Crystal & Functional & Remark & Result \\
\hline
tetragonal HfO$_2$ (100) covered by orthorhombic LaYO$_3$ (001) & r2SCAN+rVV10 & - & interfacial work of separation 2.59 J/m2; minimum distance across the interface d$_{min}$ 2.02 Å; interface dipole (ID) -1.57 eV \\
CsCl-type TmTl (100)/tetragonal Ba$_3$In$_2$O$_6$ (001) interface & r2SCAN+rVV10 with HSE06 band edges & this method failed a lab check: a barrier's change between two metals on one substrate; 4f levels left out & Schottky barrier height for electrons -0.39 eV; Schottky barrier height for holes 2.50 eV \\
P63mc CdSe(11-20) on Ibam Ba2ZnBi2(010) & r2SCAN+rVV10 with HSE06 band edges & - & valence band offset E$_v$(CdSe) − E$_v$(Ba$_2$ZnBi$_2$) -1.24 eV; conduction band offset E$_c$(CdSe) − E$_c$(Ba$_2$ZnBi$_2$) 0.19 eV \\
NiAs/Ge (111) interface & r2SCAN with HSE06 band edges & this method failed its lab check & Schottky barrier height for electrons 0.59 eV; Schottky barrier height for holes 0.06 eV \\
tetragonal Zr$_9$S$_2$ (101)/trigonal SiO$_2$ (10$\bar{1}$0) interface & r2SCAN+rVV10 with HSE06 band edges & this method failed a lab check: a barrier's change between two metals on one substrate & Schottky barrier height for electrons 2.80 eV; Schottky barrier height for holes 5.07 eV \\
P63/mmc V2AlC(0001) on R3c BiAlO3(11-20) & r2SCAN+rVV10 & this method failed a lab check: work of separation & interfacial work of separation 3.75 J/m2 \\
Fm-3m HfO2(110) on R-3m CuGaO2(01-12) & r2SCAN+rVV10 with HSE06 band edges & - & valence band offset E$_v$(HfO$_2$) − E$_v$(CuGaO$_2$) -2.06 eV; conduction band offset E$_c$(HfO$_2$) − E$_c$(CuGaO$_2$) 0.93 eV \\
P-62m Pd2Si(11-21) on R-3c LaAlO3(0001) & r2SCAN+rVV10 & this method failed a lab check: work of separation & interfacial work of separation 1.08 J/m2 \\
interface of GaSb$_{0.75}$As$_{0.25}$ with Al$_{0.6875}$Ga$_{0.3125}$As$_{0.625}$Sb$_{0.375}$, pseudomorphic on InP(001) & HSE06 + spin-orbit coupling & - & conduction band offset E$_c$(Al0.6875Ga0.3125As0.625Sb0.375) − E$_c$(GaSb0.75As0.25) 0.272 eV; valence band offset E$_v$(GaSb0.75As0.25) − E$_v$(Al0.6875Ga0.3125As0.625Sb0.375) 0.616 eV; calculated energy gap of GaSb0.75As0.25 0.634 eV; calculated energy gap of Al$_{0.6875}$Ga$_{0.3125}$As$_{0.625}$Sb$_{0.375}$ 1.522 eV \\
cubic CoSi$_2$ (111) covered by cubic Ir (100) & r2SCAN+rVV10 & - & interfacial work of separation 4.89 J/m2; minimum distance across the interface d$_{min}$ 2.27 Å; work function difference (Ir minus CoSi$_2$) 0.49 eV \\
amorphous Ge0.6B0.4O1.8 on GaN & DFT (r2SCAN) & a learned potential made the glass & insulator density 2.904 g cm⁻³; optical dielectric constant of the insulator 2.317 \\
MoSTe/W$_{0.75}$Mo$_{0.25}$S$_2$ heterobilayer & HSE06 with r2SCAN's spin-orbit shift & - & calculated energy gap of W0.75Mo0.25S2 2.048 eV; calculated energy gap of MoSTe 1.490 eV \\
P63/mmc Ti3Al(10-10) on R-3m Bi2Se3(0001) & r2SCAN+rVV10 with HSE06 band edges & this method failed a lab check: a barrier's change between two metals on one substrate & Schottky barrier height for holes 0.33 eV \\
fcc Ag (100) covered by orthorhombic CaZrO$_3$ (010) & r2SCAN+rVV10 & an idealized interface; this method failed its lab check & inverse interface capacitance (electronic response only) -0.2 m²/F; interface contribution to EOT (frozen ions) -0.1 Å \\
orthorhombic Ca$_2$Sn (100) covered by cubic LaSe (100) & r2SCAN+rVV10 & - & minimum distance across the interface d$_{min}$ 2.79 Å; interface dipole (ID) 0.03 eV \\
tetragonal AlInAs$_2$ (100) [zincblende (110)]/tetragonal CuInSe$_2$ (110) heterointerface & hybrid DFT (HSE06) & not checked against measurements & valence band offset E$_v$(AlInAs$_2$) − E$_v$(CuInSe$_2$) 0.16 eV; conduction band offset E$_c$(AlInAs$_2$) − E$_c$(CuInSe$_2$) 0.84 eV \\